{"compound": "CuFeCoSnGe", "space_group": "Pmma", "method": "PET-OMat-S (machine-learned potential)", "remark": "doubtful: the cell and its end members may not have kept one structure", "mixing enthalpy with respect to Pmma CuFeCoGe2 and Pmma CuFeCoSn2 [meV/atom]": 21.52}